Crystal, Space group, Method, Remark, Result
RbCsMgBr4, I4mm, DFT (r2SCAN), doubtful, harmonic mean of the directional hole effective masses 1.573 m0
Al8AsN7, F-43m, hybrid DFT (HSE06), -, harmonic mean of the directional hole effective masses 0.464 m0
ordered LiGeAs0.75P0.25, R3m, hybrid DFT (HSE06), -, harmonic mean of the directional hole effective masses 0.353 m0; highest Γ-point phonon frequency of the simulation cell 334.2 cm-1
Ga2AlTe3, C2/m, rVV10, -, harmonic mean of the directional hole effective masses 0.357 m0; isotropic shear modulus μ (Hill approximation) 14.01 GPa; aggregate Young's modulus Y (VRH) 35.40 GPa; isotropic Poisson ratio (VRH) 0.263